Task: estimate the r²SCAN+rVV10 result for USbTe (P4/nmm).
Answer: U 6d contribution to N(EF) in states per eV per U atom 0.14, U 5f contribution to N(EF) in states per eV per U atom 1.37, Sb 5s contribution to N(EF) in states per eV per Sb atom 0.040, Sb 5p contribution to N(EF) in states per eV per Sb atom 0.25, Te 5s contribution to N(EF) in states per eV per Te atom 0.002 and Te 5p contribution to N(EF) in states per eV per Te atom 0.063

Task: estimate the r²SCAN result for ScRh4Zn8 (I4/mmm).
Answer: Sc 3d contribution to N(EF) in states per eV per Sc atom 1.01, Rh 4d contribution to N(EF) in states per eV per Rh atom 0.37 and Zn 3d contribution to N(EF) in states per eV per Zn atom 0.011

Task: estimate the r²SCAN result for SrCu2Ge2 (P4/nmm).
Answer: Sr 4d contribution to N(EF) in states per eV per Sr atom 0.35, Cu 3d contribution to N(EF) in states per eV per Cu atom 0.15, Ge 4s contribution to N(EF) in states per eV per Ge atom 0.060 and Ge 4p contribution to N(EF) in states per eV per Ge atom 0.51

Q: What does r²SCAN give for CaZn2Al4 (Cmmm)?
A: The Ca 3d contribution to N(EF) in states per eV per Ca atom is 0.26, the Zn 3d contribution to N(EF) in states per eV per Zn atom is 0.008 and the Al 3p contribution to N(EF) in states per eV per Al atom is 0.24.

Task: estimate the r²SCAN result for Ag12Zn2Ga5 (C2/m).
Answer: Ag 4d contribution to N(EF) in states per eV per Ag atom 0.051, Zn 3d contribution to N(EF) in states per eV per Zn atom 0.005, Ga 4s contribution to N(EF) in states per eV per Ga atom 0.091 and Ga 4p contribution to N(EF) in states per eV per Ga atom 0.45

Task: estimate the r²SCAN result for SrInAl (Pnma).
Answer: Sr 4d contribution to N(EF) in states per eV per Sr atom 0.20, In 5s contribution to N(EF) in states per eV per In atom 0.034, In 5p contribution to N(EF) in states per eV per In atom 0.15 and Al 3p contribution to N(EF) in states per eV per Al atom 0.16

Task: estimate the r²SCAN+rVV10 result for KNiPaTe3 (P2_1/m).
Answer: Ni 3d contribution to N(EF) in states per eV per Ni atom 0.21, Pa 6d contribution to N(EF) in states per eV per Pa atom 0.24, Pa 5f contribution to N(EF) in states per eV per Pa atom 1.28, Te 5s contribution to N(EF) in states per eV per Te atom 0.002 and Te 5p contribution to N(EF) in states per eV per Te atom 0.057

Q: What does r²SCAN give for ordered Sc3Ga0.5Al1.5 (P2_1/m)?
A: The Sc 3d contribution to N(EF) in states per eV per Sc atom is 0.86, the Ga 4s contribution to N(EF) in states per eV per Ga atom is 0.010, the Ga 4p contribution to N(EF) in states per eV per Ga atom is 0.14 and the Al 3p contribution to N(EF) in states per eV per Al atom is 0.20.

Q: What does r²SCAN give for Ca2Cu4AuGe3 (P-4m2)?
A: The Ca 3d contribution to N(EF) in states per eV per Ca atom is 0.30, the Cu 3d contribution to N(EF) in states per eV per Cu atom is 0.13, the Au 5d contribution to N(EF) in states per eV per Au atom is 0.11, the Ge 4s contribution to N(EF) in states per eV per Ge atom is 0.038 and the Ge 4p contribution to N(EF) in states per eV per Ge atom is 0.57.

Task: estimate the r²SCAN result for Sc12Mn5C15 (P-62m).
Answer: Sc 3d contribution to N(EF) in states per eV per Sc atom 0.44, Mn 3d contribution to N(EF) in states per eV per Mn atom 0.73 and C 2p contribution to N(EF) in states per eV per C atom 0.15

Task: estimate the r²SCAN result for Zr3NiIr2In2Al (Amm2).
Answer: Zr 4d contribution to N(EF) in states per eV per Zr atom 0.43, Ni 3d contribution to N(EF) in states per eV per Ni atom 0.31, Ir 5d contribution to N(EF) in states per eV per Ir atom 0.46, In 5s contribution to N(EF) in states per eV per In atom 0.016, In 5p contribution to N(EF) in states per eV per In atom 0.31 and Al 3p contribution to N(EF) in states per eV per Al atom 0.25

Task: estimate the r²SCAN result for Ca2Mg3Ga (Cm).
Answer: Ca 3d contribution to N(EF) in states per eV per Ca atom 0.50, Ga 4s contribution to N(EF) in states per eV per Ga atom 0.026 and Ga 4p contribution to N(EF) in states per eV per Ga atom 0.53

Q: What does r²SCAN give for ZrNiAs (Pnma)?
A: The Zr 4d contribution to N(EF) in states per eV per Zr atom is 0.72, the Ni 3d contribution to N(EF) in states per eV per Ni atom is 0.43, the As 4s contribution to N(EF) in states per eV per As atom is 0.008 and the As 4p contribution to N(EF) in states per eV per As atom is 0.091.

Q: What does r²SCAN give for MgRh6Bi4 (P-6m2)?
A: The Rh 4d contribution to N(EF) in states per eV per Rh atom is 0.69, the Bi 6s contribution to N(EF) in states per eV per Bi atom is 0.072 and the Bi 6p contribution to N(EF) in states per eV per Bi atom is 0.31.

Task: estimate the r²SCAN result for Ca2PdIn8 (P4/mmm).
Answer: Ca 3d contribution to N(EF) in states per eV per Ca atom 0.37, Pd 4d contribution to N(EF) in states per eV per Pd atom 0.18, In 5s contribution to N(EF) in states per eV per In atom 0.088 and In 5p contribution to N(EF) in states per eV per In atom 0.32

Q: What does r²SCAN give for SrRhIrB2 (I-4m2)?
A: The Sr 4d contribution to N(EF) in states per eV per Sr atom is 0.10, the Rh 4d contribution to N(EF) in states per eV per Rh atom is 0.086, the Ir 5d contribution to N(EF) in states per eV per Ir atom is 0.081 and the B 2p contribution to N(EF) in states per eV per B atom is 0.088.

Task: estimate the r²SCAN result for ScRu5Al4 (P4/mmm).
Answer: Sc 3d contribution to N(EF) in states per eV per Sc atom 0.37, Ru 4d contribution to N(EF) in states per eV per Ru atom 1.37 and Al 3p contribution to N(EF) in states per eV per Al atom 0.22

Task: estimate the r²SCAN result for La10In3As3 (P-62m).
Answer: La 5d contribution to N(EF) in states per eV per La atom 0.76, La 4f contribution to N(EF) in states per eV per La atom 0.078, In 5s contribution to N(EF) in states per eV per In atom 0.015, In 5p contribution to N(EF) in states per eV per In atom 0.80, As 4s contribution to N(EF) in states per eV per As atom 0.014 and As 4p contribution to N(EF) in states per eV per As atom 0.066

Task: estimate the r²SCAN result for ZrPdSi (P2_1/m).
Answer: Zr 4d contribution to N(EF) in states per eV per Zr atom 0.55, Pd 4d contribution to N(EF) in states per eV per Pd atom 0.15 and Si 3p contribution to N(EF) in states per eV per Si atom 0.12

Q: What does r²SCAN give for ScZn2Al (Ama2)?
A: The Sc 3d contribution to N(EF) in states per eV per Sc atom is 0.84, the Zn 3d contribution to N(EF) in states per eV per Zn atom is 0.013 and the Al 3p contribution to N(EF) in states per eV per Al atom is 0.29.

Q: What does r²SCAN give for Ba2YHfO6 (Fm-3m)?
A: The Ba 5d contribution to N(EF) in states per eV per Ba atom is 0.045, the Y 4d contribution to N(EF) in states per eV per Y atom is 0.025, the Hf 5d contribution to N(EF) in states per eV per Hf atom is 0.012 and the O 2p contribution to N(EF) in states per eV per O atom is 0.84.

Q: What does r²SCAN give for V3Zn2N (P4_132)?
A: The V 3d contribution to N(EF) in states per eV per V atom is 0.48, the Zn 3d contribution to N(EF) in states per eV per Zn atom is 0.012 and the N 2p contribution to N(EF) in states per eV per N atom is 0.028.

Q: What does r²SCAN give for Rh2ZrGe (Cmcm)?
A: The Rh 4d contribution to N(EF) in states per eV per Rh atom is 0.47, the Zr 4d contribution to N(EF) in states per eV per Zr atom is 0.52, the Ge 4s contribution to N(EF) in states per eV per Ge atom is 0.047 and the Ge 4p contribution to N(EF) in states per eV per Ge atom is 0.26.

Task: estimate the r²SCAN result for ordered Ta0.5Nb0.5Ni7 (P4/mmm).
Answer: Ta 5d contribution to N(EF) in states per eV per Ta atom 0.21, Nb 4d contribution to N(EF) in states per eV per Nb atom 0.29 and Ni 3d contribution to N(EF) in states per eV per Ni atom 0.77